Simulation summary

| compound | symmetry | system | functional | remark | result |
|---|---|---|---|---|---|
| scandium yttrium gallium nitride (Sc3Y2Ga2N7) | No. 160 | under an applied pressure of 6 GPa | CHGNet 0.3.0+D3(BJ) (machine-learned potential) | - | volume per atom 11.3 Å3/atom |
| Li3SbO4 | No. 139 | - | DFT (LDA) | - | calculated minimum direct energy gap 2.284 eV |
| sodium niobium sulfide (Na3Nb2S11) | No. 15 | - | DFT-HSE06 | - | calculated Eg 2.12 eV |
| Cu2CrGeSe4 | I-42m | +1.5% biaxial strain in the (001) plane | CHGNet 0.3.0 (machine-learned potential) | - | volume per atom 22.9 Å3/atom |
| CoCuAl intermetallic | No. 156 | - | EAM (force field) | - | c44 30.51 GPa; polycrystalline Poisson's ratio ν (Hill average) 0.341; longitudinal wave speed cL in a polycrystal 4.539 km/s; polycrystalline shear wave velocity 2.232 km/s; Debye characteristic temperature from elastic data 316.6 K |
| KAlSiO4 | I-4 | -1.5% biaxial strain in the (001) plane | r2SCAN0 | - | calculated Eg 7.53 eV |
| Y2AsPO6 | No. 160 | - | LMBJ | - | calculated minimum direct energy gap 5.487 eV |
| yttrium scandium gallium nitride (Y6ScGaN8) | No. 10 | +3% (001) biaxial strain | DFT-r2SCAN | - | harmonic mean of the directional hole effective masses 0.416 m_e; E_strained − E_unstrained 27.89 meV atom⁻¹; ⟨σ∥⟩ (tension positive) 10.61 GPa |
| hafnium ruthenium silicide (HfRu5Si4) | No. 123 | - | MACE-MPA-0 (machine-learned potential) | - | ΔHf -0.66 eV atom⁻¹ |
| B11 TiAu | - | +3% (110) biaxial strain | TM | - | 589 nm reflectivity 58.92 %; refractive index at 589 nm 3.203; imaginary part of the refractive index at 589 nm 3.678; refractive index at 193 nm 1.503; imaginary part of the refractive index at 193 nm 2.231 |
| tantalum molybdenum carbide (Ta3MoC4) | No. 221 | - | MS2 | - | calculated Eg 0.00 eV |
| Mg2PbSnTe4 | P2/m | - | DFT-PBEsol | without LO-TO splitting | highest phonon wavenumber at q = 0 (without LO–TO splitting) 200 cm-1 |